First-principles data

Ba3Zr2O7 in I4/mmm
functional: DFT-PBEsol
enthalpy of formation: -3.27 eV/atom

Sc4PO4Cl in C2/m
functional: DFT (LDA)
enthalpy of formation: -3.13 eV/atom